Calculated properties

Formula; Symmetry; Method; Result
Li₄NAt; #57; r2SCAN; "nearest neighbours (Li–N) 1.89 Å; nearest neighbours (Li–At) 2.94 Å"
La₃Sn₄; #63; r2SCAN; "nearest neighbours (Sn–Sn) 2.95 Å; nearest neighbours (La–Sn) 3.25 Å"
La₂PdSi; #11; r2SCAN; "unscreened plasma energy of free electrons 2.07 eV; least unscreened plasma energy over polarisations 1.89 eV; lowest plasmon 12.47 eV; sunlight absorbed by an opaque piece 49 %; daylight through a 10 nm film 29 %; width of hyperbolic range 0.00 eV"
CsInPo₂; #140; r²SCAN shifted to the HSE06 gap + spin-orbit coupling; "calculated onset above band gap 0.45 eV; onset of direct absorption at 10 per μm 1.69 eV; direct absorption at 589 nm 25 per μm; efficiency of an ideal solar cell 0.5 μm thick by direct absorption 18.2 %"
SrMg₂MnN₄; #31; HSE06; calculated band gap 1.28 eV
silver gallium oxide (AgGaO₂); #160; r2SCAN; "field gradient Vzz (Ag) -11.1 ×10²¹ V/m²; field gradient's asymmetry (Ag) 0.00; field gradient Vzz (Ga) 2.63 ×10²¹ V/m²; field gradient's asymmetry (Ga) 0.00; quadrupole coupling size (Ga) 10.9 MHz; highest NQR line (Ga) 5.44 MHz"
HfTi₂Zn₃; #164; r2SCAN; "absorption of a small sphere in water (400 to 700 nm) 15 μm²/μm³; absorption of a small sphere in water (700 to 1350 nm) 4.3 μm²/μm³"
Ni₄IrPd; #123; r2SCAN; formation energy 0.06 eV per atom
Ca3Zn2Sn4; C2/m; r2SCAN; states at the Fermi level 0.18 per eV per atom
Ba2CaH6; P-3m1; HSE06; calculated band gap 3.05 eV
Sc4FeCo3; I4/mmm; r2SCAN; formation energy -0.18 eV per atom
Ba₂CeCdS₅; #36; r²SCAN+rVV10; calculated band gap 1.04 eV